Calculated properties

crystal	system	method	remark	quadrupole coupling C_Q of ¹¹⁵In [MHz]	field-gradient asymmetry η
amorphous-phase InGaZnO$_4$	In atom (bonded to 6 O at 2.07 to 2.33 Å), pristine structure from quench run 1	r2SCAN	such values missed their lab check, which had only other elements; a learned potential made the glass	282	0.50